Simulation summary

At the r2SCAN+rVV10 level, Cs2BiTe3 (Cmcm) shows an average partial charge on cesium by Bader partitioning of 0.77 e, an average partial charge on bismuth by Bader partitioning of 0.72 e and an average partial charge on tellurium by Bader partitioning of -0.76 e.

At the DFT-r2SCAN level, FeRuRhGe (F4̄3m) shows an average partial charge on iron by Bader partitioning of 0.72 e, an average partial charge on ruthenium by Bader partitioning of -0.45 e, an average partial charge on rhodium by Bader partitioning of -0.58 e and an average partial charge on germanium by Bader partitioning of 0.30 e.

At the DFT-r2SCAN level, Hf₂Ru₅GaB₂ (P4/mbm) shows an average partial charge on hafnium by Bader partitioning of 1.74 e, an average partial charge on ruthenium by Bader partitioning of -0.61 e, an average partial charge on gallium by Bader partitioning of 0.28 e and an average partial charge on boron by Bader partitioning of -0.35 e.

According to DFT-r2SCAN, Sc₆Se₂S (P2₁/c) has an average partial charge on selenium by Bader partitioning of -1.78 e and an average partial charge on sulfur by Bader partitioning of -1.74 e.

At the r2SCAN+U level, sillenite Bi₁₂CrO₂₀ shows an average partial charge on bismuth by Bader partitioning of 1.89 e, an average partial charge on chromium by Bader partitioning of 1.95 e and an average partial charge on oxygen by Bader partitioning of -1.23 e.

According to DFT-r2SCAN, ScCo₂SiC (Cmcm) has an average partial charge on scandium by Bader partitioning of 1.73 e, an average partial charge on cobalt by Bader partitioning of -0.30 e, an average partial charge on silicon by Bader partitioning of 0.15 e and an average partial charge on carbon by Bader partitioning of -1.28 e.

At the DFT-r2SCAN level, Zr₂TiN₃ (I4/mmm) shows an average partial charge on zirconium by Bader partitioning of 2.06 e, an average partial charge on titanium by Bader partitioning of 1.70 e and an average partial charge on nitrogen by Bader partitioning of -1.94 e.

At the DFT-r2SCAN level, NbMoIr₂ (P4/mmm) shows an average partial charge on niobium by Bader partitioning of 1.35 e, an average partial charge on molybdenum by Bader partitioning of 0.70 e and an average partial charge on iridium by Bader partitioning of -1.03 e.

According to r2SCAN+U, MgGaVO₄ (P4₁22) has an average partial charge on magnesium by Bader partitioning of 1.75 e, an average partial charge on gallium by Bader partitioning of 1.93 e, an average partial charge on vanadium by Bader partitioning of 1.94 e and an average partial charge on oxygen by Bader partitioning of -1.41 e.

According to DFT-r2SCAN, Gd₃NbO₇ (C222₁) has an average partial charge on gadolinium by Bader partitioning of 2.17 e, an average partial charge on niobium by Bader partitioning of 2.89 e and an average partial charge on oxygen by Bader partitioning of -1.34 e.

According to r2SCAN+rVV10, Ba₂RuIrGe₂ (P4̄m2) has an average partial charge on barium by Bader partitioning of 1.06 e, an average partial charge on ruthenium by Bader partitioning of -0.44 e, an average partial charge on iridium by Bader partitioning of -1.00 e and an average partial charge on germanium by Bader partitioning of -0.34 e.

According to DFT-r2SCAN, Ca2Rh3GaGe4 (P-4m2) has an average partial charge on calcium by Bader partitioning of 1.42 e, an average partial charge on rhodium by Bader partitioning of -0.90 e, an average partial charge on gallium by Bader partitioning of 0.19 e and an average partial charge on germanium by Bader partitioning of -0.09 e.

At the DFT-r2SCAN level, Cr₃Pd₂ (C2/m) shows an average partial charge on chromium by Bader partitioning of 0.40 e and an average partial charge on palladium by Bader partitioning of -0.60 e.

According to r2SCAN+rVV10, Sr3Rh2Sb3 (Cmcm) has an average partial charge on strontium by Bader partitioning of 1.35 e, an average partial charge on rhodium by Bader partitioning of -0.97 e and an average partial charge on antimony by Bader partitioning of -0.70 e.

According to DFT-r2SCAN, Mg3TiPt2 (Fd-3m) has an average partial charge on magnesium by Bader partitioning of 1.48 e, an average partial charge on titanium by Bader partitioning of 1.48 e and an average partial charge on platinum by Bader partitioning of -2.97 e.

At the DFT-r2SCAN level, FeRh3Zn2 (P4/mmm) shows an average partial charge on iron by Bader partitioning of 0.75 e, an average partial charge on rhodium by Bader partitioning of -0.54 e and an average partial charge on zinc by Bader partitioning of 0.44 e.

According to DFT-r2SCAN, ScZr₃Pd₁₂ (P4/mmm) has an average partial charge on scandium by Bader partitioning of 1.66 e, an average partial charge on zirconium by Bader partitioning of 1.81 e and an average partial charge on palladium by Bader partitioning of -0.59 e.

At the r2SCAN+rVV10 level, La₃ScSe₆ (Cmc2₁) shows an average partial charge on lanthanum by Bader partitioning of 1.87 e, an average partial charge on scandium by Bader partitioning of 1.76 e and an average partial charge on selenium by Bader partitioning of -1.23 e.

According to DFT-r2SCAN, Ba₃Ag₄Al₄ (Cmcm) has an average partial charge on barium by Bader partitioning of 1.19 e, an average partial charge on silver by Bader partitioning of -1.53 e and an average partial charge on aluminum by Bader partitioning of 0.63 e.

According to DFT-r2SCAN, Ti6Ir2In (C2/m) has an average partial charge on titanium by Bader partitioning of 0.85 e, an average partial charge on iridium by Bader partitioning of -2.04 e and an average partial charge on indium by Bader partitioning of -1.04 e.

At the DFT-r2SCAN level, Ti₃Rh₂Pt₂ (C2/m) shows an average partial charge on titanium by Bader partitioning of 1.52 e, an average partial charge on rhodium by Bader partitioning of -1.03 e and an average partial charge on platinum by Bader partitioning of -1.26 e.

According to r2SCAN+rVV10, RbPbCuCl4 (P21/m) has an average partial charge on rubidium by Bader partitioning of 0.87 e, an average partial charge on lead by Bader partitioning of 1.30 e, an average partial charge on copper by Bader partitioning of 0.61 e and an average partial charge on chlorine by Bader partitioning of -0.70 e.

At the DFT-r2SCAN level, cubic GdCu₅ shows an average partial charge on gadolinium by Bader partitioning of 1.47 e and an average partial charge on copper by Bader partitioning of -0.29 e.

According to DFT-r2SCAN, Sc₄Nb₂In₃C₃ (C2/c) has an average partial charge on scandium by Bader partitioning of 1.59 e, an average partial charge on niobium by Bader partitioning of 1.26 e, an average partial charge on indium by Bader partitioning of -0.89 e and an average partial charge on carbon by Bader partitioning of -2.07 e.